Compound & Space group & System & Method & Result \\
\hline
LiMnPO4 & Cmcm & - & r2SCAN+U & calculated band gap with all the Li removed 1.29 eV \\
LiMnGeF7 & P3 & - & r2SCAN+rVV10 & volume 11 Å³ per atom \\
Mn2VPN4 & P21 & - & r²SCAN & calculated least direct gap 0.56 eV \\
CsPb & P42/nnm & - & r²SCAN & density 4.51 g/cm³; cohesive energy 1.97 eV/atom \\
PrSbTe & I4/mmm & - & PBE & formation energy -1.2 eV per atom \\
SrWO4 & Cmcm & - & HSE06 & calculated least direct gap 6.24 eV \\
Sr2Cu2O5 & Pmma & - & PBEsol & calculated band gap 0.0 eV \\
Rb2CuF5 & P4/mmm & - & HSE06 & largest atomic moment 1.27 μB; magnetisation 0.00 T; lead of parallel spins over the best other order -105 meV per magnetic atom \\
CrO3 & Ama2 & - & HSE06 & magnetic moment 0.0 μB per atom \\
Li3Cu2FeO6 & C2/m & start: HSE06 & DFT (HSE06) & band gap of the HSE06 run from which G0W0 starts 1.82 eV \\
RbCuCoF7 & P21 & - & r2SCAN+U & formation energy -2.2 eV per atom \\
K2NbVS4 & Pmma & - & r2SCAN+rVV10 & magnetic moment 0.0 μB per atom \\
RhSnS & P21/c & - & HSE06 & calculated least direct gap 0.93 eV \\
TaWB2 & P63/mmc & - & r²SCAN & volume 12 Å³ per atom \\
VOsB4 & Pmma & - & PBE & density 8.93 g/cm³; energy above competing phases 76 meV/atom; cohesive energy 6.87 eV/atom; states at Fermi level 0.30 per eV per atom \\
NaCaRh2In2 & P21/m & - & r²SCAN & bulk modulus 68 GPa \\